First-principles data

Compound  Symmetry  System  Theory  Remark  Result  experimental value
Mg3ZnZr4Bi4  I4mm  -  PET-OMAD-S (machine-learned potential)  -  compression modulus 54 GPa  -
Zn3Pt3Mg2  Amm2, No. 38  -  r2SCAN  -  formation enthalpy -0.67 eV atom⁻¹  -
CdI2-type hafnium disulfide  -  -  r2SCAN+D3(BJ)  -  V/N 22.2 Å³/atom  -
Hg2AgI5  P1, No. 1  -  MACE-MPA-0+D3(BJ) (machine-learned potential)  -  formation enthalpy -0.52 eV atom⁻¹  -
tetragonal YLiO2  I4_1/amd, No. 141  -  HSE06  -  theoretical smallest valence-to-conduction band gap at the same k-point 5.893 eV  -
Zr4Nb4SiGe3  I4mm  -  HSE06  -  average DOS within approximately ±0.4 eV of the Fermi level 0.337 states/eV per atom  -
Y2Si2Se7  C2/m, No. 12  -  BEEF-vdW  -  V/N 29.1 Å³/atom  -
NaSnS2  R-3m  -  PBEsol  -  average DOS within approximately ±0.2 eV of the Fermi level 0.518 states/eV per atom; mean carrier speed at the Fermi energy 3.613 10⁵ m/s; ħω_p (directional average) 3.193 eV; Drude ħω_p (ab-plane component) 3.611 eV; ωp ∥ c 2.122 eV; direction-averaged ρλ 19.95 10⁻¹⁶ Ω m²  -
AgCu2AuSn2  I4mm  +3.6% shear strain between [110] and [001]  r2SCAN  -  mean nearest-neighbour distance 2.696 Å; shortest Ag–X distance (X in the first shell) 2.652 Å  -
Zr3GeO8  I-42m, No. 121  +1% biaxial strain in the (110) plane  HSE06  -  theoretical E_gap 5.63 eV  -
Ni3Rh2  Immm, No. 71  -0.5% biaxial strain in the (100) plane  SevenNet-l3i5 (machine-learned potential)  -  energy relative to the unstrained structure 0.691 meV atom⁻¹; mean in-plane stress σ∥ (positive = tensile) -1.778 GPa  -
Al2Sr2Si2P3N3  P1, No. 1  -  PBEsol  -  V/N 16.7 Å³/atom  -
Pb3Sn2SeTe4  R-3m  -  HSE06  -  V/N 32.5 Å³/atom  -
Sr2PdPt  R3m  -  HSE06  -  elastic tensor component C13 7.59 GPa; elastic tensor component C33 26.59 GPa; elastic tensor component C44 4.44 GPa; Poisson's ratio (Hill) 0.339; longitudinal wave speed cL in a polycrystal 2.536 km/s; aggregate shear-wave velocity VS 1.253 km/s  -
AlIr  P4/mmm, No. 123  -  PBEsol  -  power reflection coefficient at 589 nm 45.67 %; index of refraction at 589 nm 2.905; extinction coefficient at 589 nm 2.478  -
Li2CuSn  F-43m  -  rev-vdW-DF2  -  average DOS within approximately ±0.2 eV of the Fermi level 0.251 states/eV per atom; mean carrier speed at the Fermi energy 10.19 10⁵ m/s  -
V5TaC3  R3, No. 146  on the lattice of TaNb5C3  rSCAN  -  average DOS within approximately ±0.2 eV of the Fermi level 0.784 states/eV per atom  -
chalcopyrite silver gallium selenide  I-42d, No. 122  -  HSE06  -  theoretical smallest valence-to-conduction band gap at the same k-point 1.421 eV  band gap = 1.8 eV
Zr2N2O  I4/mmm, No. 139  -  PET-MAD-S 1.6 (machine-learned potential)  -  compression modulus 142 GPa  -
In3BP3As  Amm2  -  r2SCAN  -  lowest zone-centre optic mode frequency (negative when imaginary) 50.15 cm-1; lattice thermal conductivity at 300 K, averaged over x, y and z 8.646 W m-1 K-1; average lattice thermal conductivity of the isotopically pure crystal at 300 K 8.670 W m-1 K-1  -
GaAlMg6  P4/mmm, No. 123  on the lattice of Mg6AlSn  PBEsol  -  average DOS within approximately ±0.2 eV of the Fermi level 0.435 states/eV per atom  -
C4N6  Cmce, No. 64  -  r2SCAN+D3(BJ)  without LO-TO splitting  maximum zone-center phonon frequency (no LO-TO splitting) 2341 cm-1  -
Zn4SnTe5  Imm2, No. 44  -  MACE-MPA-0 (machine-learned potential)  -  V/N 32.8 Å³/atom  -
AuKCsP  P2_1/m, No. 11  at 1 GPa  PET-OMAD-S (machine-learned potential)  -  V/N 29.0 Å³/atom  -